Calculated properties

bilayer of boron phosphide on MoSSe (Se-Mo-S from the bottom) in AbA Ab stacking, stacking listed bottom to top, anions in uppercase, layers strained to a common in-plane lattice constant | HSE06-D3(BJ) on r2SCAN+rVV10 geometries (remark: not checked against measurements; sensitive to the layer spacing, which this method didn't relax) | total energy relative to AbA Bc stacking: 62.31 meV per unit cell